compound  space group  case  theory  remark  volume per atom [Å³/atom]
ordered Ge₁.₅Si₁.₅N₄  C2, No. 5  -2% biaxial strain parallel to (100)  PBEsol  -  10.2
ordered In₀.₈Ga₀.₂P₀.₆As₀.₄  R3m, No. 160  +1.2% biaxial strain parallel to (0001)  GFN1-xTB (tight binding)  -  26.3
ordered ZnSe₀.₂₅S₀.₇₅  P4̄3m, No. 215  P = 5 GPa  SevenNet-0+D3(BJ) (machine-learned potential)  -  19.1
ordered Hf₁.₅Zr₀.₅CN  C2/m, No. 12  +1.2% biaxial strain parallel to (001)  PBE  -  12.5
AuNiSn2  P-6m2  -  PBE  -  20.4
HgSnAsBi  R3m  at 2 GPa  optB88-vdW  -  33.3
TlIn  R3̄m, No. 166  -  PBE  -  28.9
TiPtSi  F4̄3m, No. 216  -  PBEsol  -  16.6
Ge₅Sn  I4̄m2, No. 119  -  CHGNet 0.3.0 (machine-learned potential)  doubtful: it relaxed to a cell whose proportions differ from the given one's by over 8%  25.9
SiSn  Fm-3m  -  r2SCAN  -  22.2
ordered Ge₀.₇₅Si₀.₂₅  Cm, No. 8  +3% biaxial strain parallel to (001)  LDA  -  22.1
ordered LiTa₀.₅Nb₀.₅O₃  R3, No. 146  +1.5% biaxial strain parallel to (0001)  PBE  -  11.8
ordered Ga₀.₇₅Al₀.₂₅As₀.₇₅Sb₀.₂₅  Cm, No. 8  -  PET-OMat-S+D3(BJ) (machine-learned potential)  -  24.3
SnGeSi₄  Imm2, No. 44  -  PBEsol  -  22.6
Ag₆ZnSn  Pmm2, No. 25  P = 2.5 GPa  PET-MAD-S 1.6 (machine-learned potential)  -  17.2
VMoSi4  C2/m  -  PBEsol  -  12.9